DFT results

| Crystal | Functional | Remark | Stretched Al-I bond length in the TS geometry (bond breaking) [Å] | abs(ν_imag) at the TS, rigid slab [cm⁻¹] | Transition-state net Bader charge of the adsorbate [e] | ZPVE correction to the forward barrier height [eV] |
|---|---|---|---|---|---|---|
| bond-breaking step that turns adsorbed AlFI into adsorbed AlF plus iodine adatom on Al/Ni-terminated NiAl(110) | rev-vdW-DF2 | - | 2.88 | 24 | 0.32 | -0.01 |
| *Al(CH₃O)I → *Al(CH₃O) + *I on Al₃Ta(110) (Al-terminated) | rev-vdW-DF2 | the surface itself rearranges | 3.72 | 37 | -1.17 | -0.01 |
| *AlFI₂ → *AlFI + *I on Al₃Ti(110) (Al-terminated) | rev-vdW-DF2 | - | 3.38 | 23 | -1.33 | -0.01 |
| bond-breaking step that turns adsorbed AlI₂ into adsorbed AlI plus iodine adatom on Al/Sc-terminated Al₃Sc(111) | rev-vdW-DF2 | - | 3.06 | 62 | -0.74 | -0.01 |
| splitting of surface-bound Al(CH₃CH(CH₂)CH₃)2I into the adsorbates Al(CH₃CH(CH₂)CH₃)2 and I on θ-CuAl₂(001) terminated by aluminum | rev-vdW-DF2 | - | 3.48 | 25 | -0.63 | -0.01 |
| reaction AlCpI* → Al(Cp)* + I* on Al/Rh-terminated RhAl(110) | rev-vdW-DF2 | the barrier may be far too high, as the path may not begin at the reactant's lowest pose | 2.75 | 27 | 0.52 | 0.00 |